Crystal, System, Theory, Remark, "Dissociation barrier of adsorbed H2 (MLIP, on MLIP-relaxed structures) [eV]", "Energy of the H2 dissociation transition state, optimised and evaluated with a machine-learned interatomic potential [eV]", "E_ads(dissociated H2, adjacent fragments, MLIP//MLIP) [eV]"
CrB-type MoB, (010) facet, "PET-MAD, on structures that it relaxed and DFT didn't", "on (010), next to B and Mo", 0.29, -0.13, -0.17